crystal & symmetry & case & method & remark & result \\
\hline
AlN(101̄0) with OH and H coadsorbed one per site on all first-layer Al and N atoms respectively & - & band of the symmetric C-H stretch of CH3 bonded to Si (3 modes per cell) at the reacting site after the step O-H* + SiMe3(NMe2) → O-SiMe3* + HNMe2, 0.9 nm² surface cell & DFT (PBEsol) & the product may have lower forms & mean length of the bonds involved in the stretch 1.104 Å \\
the gas-phase ion-pair formation e⁻ + Si(NMe2)(OEt) → Si(OEt)⁻ + NMe2⁺ (rearranged) + e⁻ & - & - & PBE0-D3(BJ)//ωB97X-D3(BJ) & not checked against measurements & thermochemical onset at 0 K 9.15 eV \\
amorphous In-Ga-Zn-O (In:Ga:Zn = 5:1:6) & - & Zn atom (bonded to 4 O; 3.48 Å from the defect) at interstitial H (charge -1; as H on metal; nearest metals In at 1.8 Å, Ga at 2.2 Å, Zn at 2.6 Å, Zn at 2.7 Å and Ga at 2.9 Å) & r2SCAN meta-GGA & not checked against measurements; a learned potential made the glass; usually not the lowest form at this charge; without the cell's charged background, about 0.2 eV higher per unit of positive charge; with the core hole its sign may differ & initial-state Zn 1s core-level binding energy shift relative to the Zn average in the defect-free film 0.91 eV; initial-state zinc 1s core-electron binding energy minus that of the same atom without the defect 0.01 eV \\
clean (0001) face of Al₂O₃ in the alpha phase & - & surface Al atom (bonded to 5 O; 1.5 Å below the adsorbate-free surface's top heavy atom; one of 2 alike) beside reacted WCl6 (split into Cl5OW (with O from the slab, on Al) and Cl (on Al)), adsorbed at a surface density of 0.73 × 10¹⁴ per cm² & r²SCAN ΔSCF on r²SCAN+rVV10 geometries & its lab check passed, but had no case like this; other products may be lower & ΔBE(Al 2p3/2) vs. the substrate peak -0.02 eV; initial-state part of BE(Al 2p3/2) − BE(substrate Al 2p3/2) -0.11 eV; core-hole screening contribution to the Al 2p3/2 BE shift relative to the substrate signal 0.09 eV \\
bare (111)-oriented palladium surface & - & surface Pd atom (bonded to H and 9 Pd; level with the adsorbate-free surface's top heavy atom; one of 2 alike) beside reacted HCl (split into Cl (on Pd) and H (on Pd)), adsorbed at a surface density of 0.95 × 10¹⁴ per cm² & r²SCAN on r²SCAN+rVV10 geometries & other products may be lower & ground-state q_Bader(Pd) 0.01 e; Bader charge on core-ionised Pd, counting the hole's positive charge 0.20 e; max–min spread in initial-state Pd 3d5/2 chemical shifts among like atoms 0.09 eV \\
all-amorphous Al₂O₃-on-InGaZnO₄ stack & - & Ga atom (bonded to 5 O at 1.86 to 2.00 Å; 2.7 Å from the defect's centre; 0.8 Å into the amorphous InGaZnO4 from the interface) at an O vacancy with added S (charge +6; 2.3 Å into the amorphous InGaZnO4 from the interface) in a stack & PBEsol ΔSCF on HSE06 geometries & atoms' shifts narrowly missed their lab check; one small model of the interface; includes a wider rearrangement of the stack; an unsure alignment; atoms move off their sites; the passivant doesn't stay bonded at the defect & ΔEB(Ga 2p) relative to the same atom in the defect-free system 1.18 eV; Ga 2p core-level shift in the initial-state approximation, with respect to the same atom in the absence of the defect 1.16 eV; final-state relaxation contribution to the Ga 2p BE shift vs. the same atom with no defect 0.02 eV \\
interstitial H in amorphous In-Y oxide (In:Y = 5:1) & - & charge -1, as a hydroxyl whose O is bonded to In at 2.14 Å, In at 2.42 Å, In at 2.44 Å, with the next O 1.65 Å from H & r2SCAN meta-GGA & a learned potential made the glass; this method's wavenumbers just missed their lab check & ω(O-H), harmonic stretch 3132 cm-1; d_O-H 0.994 Å; Bader atomic charge of H 0.60 e \\
α-cristobalite SiO₂(101) slab bearing 4.9 single silanols (≡Si-OH) per square nanometer of surface & - & band of the Hf-O stretch of OH bonded to Hf (one mode per cell) at the reacting site after the step Hf-O-H* + AlMe3 → Hf-O-AlMe2* + CH4 (earlier: HfCl4 binds at O-H and loses Cl as HCl, then H2O replaces the grafted group's Cl with OH, releasing HCl (three times)), 1.6 nm² surface cell & DFT (PBEsol) & such values missed their lab check in r2SCAN+rVV10; the product may have lower forms; less sure, as it couples to atoms that were held & harmonic wavenumber 604 cm-1 \\
amorphous In-Ga-Zn-O (In:Ga:Zn = 10:1:1) & - & O atom (bonded to 2 In and 1 Ga; 1.72 Å from the defect) at interstitial H (charge -1; as a hydroxyl; nearest metals Ga at 2.4 Å, In at 2.6 Å, In at 2.7 Å, In at 2.7 Å and In at 3.2 Å) & HSE06 on r²SCAN geometries & such values missed their lab check; a learned potential made the glass; metals trap two of the electrons, and in HSE06 such forms are almost never as stable as charge +1; includes a lasting rearrangement of the glass & C_Q(¹⁷O) 4.60 MHz \\
TiSi₂ & Cmcm, No. 63 & decohesion between adjacent (001) planes, C49-type cell (a < c < b), separation between atomic layers spaced 1.78 Å, both cleaved surfaces exposing Ti and Si & PBEsol on rescaled r²SCAN geometries & not checked against measurements & work of cleavage into two relaxed (1×1) surfaces 3.61 J/m²; sum of the unrelaxed surface energies of the two cleavage faces (γ1 + γ2) 3.82 J/m²; ideal cleavage strength (rigid separation, estimated at the opening where the r2SCAN stress peaks) 35.6 GPa \\
amorphous indium zinc oxide with an atomic In:Zn ratio of 5:1 & - & In atom (neighbours O at 2.07, 2.09, 2.14, 2.15 and 2.24 Å; nearest metal Zn at 2.92 Å; 2.34 Å from the defect) at an O vacancy (charge +2; the missing O was bonded to 2 In and 1 Zn; nearest metals Zn at 2.3 Å, In at 2.3 Å, In at 2.5 Å, Zn at 3.0 Å and Zn at 3.1 Å) & LAK on r²SCAN geometries & such values missed their lab check, which had only other elements; a learned potential made the glass & indium-115 quadrupolar coupling C_Q 215 MHz; electric field gradient asymmetry parameter 0.88 \\
amorphous Ga-Zn oxide (Ga:Zn = 5:1) & - & O atom (of a hydroxyl; neighbours Ga at 1.92 Å (which has 4 O), Ga at 2.17 Å (5 O); H at 0.974 Å; 0.97 Å from the defect) at interstitial H (charge -1; as a hydroxyl; nearest metals Ga at 2.5 Å, Ga at 2.8 Å, Ga at 2.8 Å, Ga at 2.8 Å and Zn at 3.2 Å) & LAK ΔSCF on r²SCAN geometries & a learned potential made the glass; metals trap two of the electrons; without the cell's charged background, about 0.2 eV higher per unit of positive charge & ΔBE(O 1s) relative to the O mean in the defect-free film 1.11 eV \\
gas-phase protolysis Pt(CH3)3Cp + HCl → Pt(CH3)3Cl + CpH & - & - & r²SCAN-D4//ωB97X-D3(BJ) & the same calculation in ωB97M-V missed its lab check on transition metals' reaction enthalpies & enthalpy of reaction at 298 K 32.7 kJ/mol \\
N on O's site near the interface of amorphous SiO2 on amorphous InGaZnO4 (model 2) & - & 1.5 Å into the amorphous InGaZnO4 from interface 1 & HISS & one site in one model; one charge is only metastable; the glass itself may hold the carrier; the defect moves or rebonds away from this site; a nearby site is lower; a lower state of another sort isn't counted; includes a wider rearrangement of the stack; an unsure charge correction; the same calculation in HSE06 missed its lab check & (+4/+3) charge transition level above the VBM of amorphous InGaZnO₄ 4.04 eV \\
magnesium adatom on titanium (0001) & - & - & r²SCAN+rVV10 & this method missed its lab check on metal adatoms & adsorption energy relative to the free atom (negative = bound) -2.141 eV \\
Ir(100) surface reaction cyclo[C(CO)CHCHCHCH](ad) → cyclo[CCHCHCHCH](ad) + CO(ad) & - & - & RPBE//rev-vdW-DF2 & - & energy barrier for the surface reaction from the adsorbed initial state 0.65 eV; ETS relative to the gas-phase reactant -1.76 eV \\
GaAs (F-43m) with 6.25% of the Ga atoms replaced by Tl (1.4×10²¹ cm⁻³) & - & without spin-orbit coupling, periodic arrangement of neutral dopant atoms, undoped bulk r2SCAN cell dimensions & LAK on r²SCAN geometries & not checked against measurements & rms electron–impurity matrix element times supercell volume at momentum transfer 1.11 Å⁻¹, 0.41 eV from the band edge 28 eV Å³ \\
Mg-Zr co-doped wurtzite GaN with 16.7% Mg and 16.7% Zr on the cation sites & - & (0001) layer, -2% biaxial strain, one quasi-random Ga₃₂Mg₈Zr₈N₄₈ structure, lowest polarization-inversion path found with no constraint on the path, 48 formula units & DFT (PBEsol) & not checked against measurements & transition-state energy for polarization switching, relative to the initial polar state 85.7 meV per formula unit \\
O* + NH₂* → OH* + NH* on Al-terminated NiAl(100) & - & - & optB88-vdW//rev-vdW-DF2 & the same calculation in rev-vdW-DF2 missed its lab check & ETS − EIS, with the reactants adsorbed separately as the initial state 1.35 eV \\
gas-phase ligand exchange Pt(CH3)2(cod) + Al(N(CH3)2)3 → Pt(N(CH3)2)(CH3)(cod) + Al(N(CH3)2)2(CH3) & - & cod: 1,5-cyclooctadiene & r²SCAN-D4//ωB97X-D3(BJ) & not checked against measurements & enthalpy of reaction at 298 K 73.5 kJ/mol \\
Rh at the Σ13 (510)[001] STGB in bcc Mo & - & Mo-site substitution at the loosest site, GB area per solute 0.76 nm² & r2SCAN meta-GGA & this method missed its lab check & E_seg relative to a substitutional site in bulk Mo (negative if bound) -0.66 eV \\
polar orthorhombic (Pca21) Hf0.5Zr0.5O2 with Gd on 12.5% of the cation sites and compensating vacancies on 3.12% of the O sites & - & (111) film at 0% biaxial strain, one quasi-random Hf14Zr14Gd4O62 cell, lowest unconstrained path found for polarization reversal in 32 formula units & HSE06 on r²SCAN+rVV10 geometries & not checked against measurements & transition-state energy for polarization switching, relative to the initial polar state 61.4 meV per formula unit \\
OH/NH-terminated β-Si₃N₄(0001) (6.0 OH nm⁻², 6.0 NH nm⁻²) & - & those unreacted O-H bonds that were held in place (6 per cell) around the step O-H* + HfCl4 → O-HfCl3* + HCl, 1.5 nm² surface cell & finite-field PBEsol & not checked against measurements; each bond is taken as a local mode & integrated molar absorption coefficient summed over their IR stretching bands (before the step, field normal to the surface) 104 km/mol \\
C & Fd-3m & Ge on C's site next to O on C's site, charge +1, spin 1/2, about Cs symmetry, nucleus: C with 3 C at 1.48 to 1.50 Å, with the most spin & HSE06 hybrid DFT & - & isotropic ¹³C hyperfine coupling constant 138 MHz; ¹³C anisotropic hyperfine parameter b (A∥ = a + 2b) 77.2 MHz; ∫(ρ↑ − ρ↓) dV over the atom's Voronoi cell 0.662 electrons; l = 0 projected spin population in the atom's PAW sphere 0.033 electrons; l = 1 component of the spin population in the atom's PAW sphere 0.421 electrons \\
an O vacancy with added N near the interface of SiO2 on Si0.75Ge0.25(001) strained to Si & - & 0.3 Å into the Si0.75Ge0.25 from interface 1 & HSE06 hybrid DFT & one site in one model & total spin magnetization in charge state 0 1 μB; d(N–Si), shortest bond of the N atom, q = 0 1.629 Å; IAO charge of the N atom, charge state 0 -1.01 e; Hirshfeld spin population of the most spin-polarized atom, N, charge state 0 0.24 μB \\
SiH3Cl adsorbed on Si-terminated tetragonal MoSi2(112) precovered with 1.8 C6H6 per nm² & - & 1.65 nm² cell & r²SCAN+rVV10//rev-vdW-DF2 & the same calculation in rev-vdW-DF2 missed its lab check on clean surfaces; the clean surface's cell may differ in width & weakening of adsorption relative to the clean surface (positive if weaker) -0.07 eV \\
wurtzite GaN & - & Fe-on-Ga substitution paired with a Zn-on-Ga substitution (FeGa–ZnGa), spin-polarized, total moment 4 μB at charge state 0 and 5 μB at charge state -1, not the lowest-energy structure but a metastable one at charge state 0 & HISS + one-dimensional multiphonon theory with HSE06 coupling & from an extrapolated curve; near or past the s-wave limit, so it only shows fast capture; such values missed their lab check badly, and real capture can be far faster & hole capture cross section by direct multiphonon emission at 300 K for the defect in charge state -1 1e-13 cm² \\
zinc-blende GaAs & F-43m & As on Ga's site next to Zn on Ga's site, in its lowest form at each charge & r2SCAN meta-GGA & - & charge-state transition level (+/0) referenced to the VBM 0.44 eV; pressure derivative of the (+1/0) level position above the valence-band maximum 15 meV/GPa; linear pressure coefficient of E_CBM − ε(+1/0) 96 meV/GPa \\
wurtzite BeO doped with 33.3% Zn on the cation sites & - & zero external stress, single Be₃₂Zn₁₆O₄₈ SQS cell, lowest-lying free (unconstrained) switching path found, 48-f.u. cell & DFT-LDA & not checked against measurements & transition-state energy for polarization switching, relative to the initial polar state 46.3 meV per formula unit \\
fourth intermediate in the aqueous cleavage of the Ti-O bond of Ti(OSiH3)2(OH)-OSiH3 (a cluster model of a silicate of Ti) by H2O2 (keeping its O-O bond) & - & 3 further explicit waters, etchant at 1 mol/L, a path on which the metal first binds the new group; at this point: with the bond whole and a new group other than water on the metal & B3LYP-D4/C-PCM & - & d(Ti–O) for the bond to the leaving group 1.884 Å \\
amorphous Ga-Zn oxide (Ga:Zn = 2:1) & - & O atom (bonded to 3 Ga; 2.37 Å from the defect) at interstitial H (charge -1; as a hydroxyl; nearest metals Zn at 2.2 Å, Zn at 2.5 Å, Ga at 2.5 Å, Ga at 2.7 Å and Ga at 2.7 Å) & LAK on r²SCAN geometries & such values missed their lab check; a learned potential made the glass; the structure isn't a minimum in HSE06; metals trap two of the electrons; includes a lasting rearrangement of the glass & C_Q(¹⁷O) 4.91 MHz \\
MgZnSe₂ & P4̄m2, No. 115 & Ru-on-Mg substitution (RuMg), alloy with an ordered atomic arrangement & DD-RSH-CAM & - & FWHM at 300 K of the luminescence from electron capture by a centre of charge +1 0.30 eV \\